DFT results

ωB97M-V/C-PCM//B3LYP-D4 predicts that HF2⁻ attack, with NH4⁺ present, on the Si-O bond of the BSG cluster Si(OH)3-OB(OH)2 in water (3 further explicit waters, etchant at 1 mol/L, its parts already together, associative path) (remark: this method missed its lab check) has an activation free energy at 25 °C (largest rise from the reactants or any earlier minimum) of 39.9 kJ mol⁻¹ and a log10 of the Eyring rate constant per bond (s⁻¹) at 25 °C and 1 M preassociated etchant of 5.8.
DFT (r2SCAN) predicts that a Si dangling bond (backed by three Si) with Sb in place of the Si near the interface of SiO2 on Si0.75Ge0.25(001) strained to Si (0.8 Å into the Si0.75Ge0.25 from interface 2) (remark: one site in one model; not checked against measurements) has a passivation reaction energy (negative if exothermic) exchanging atoms with rhombohedral Sb and Si (Fermi level at mid-gap of Si0.75Ge0.25) of -1.04 eV.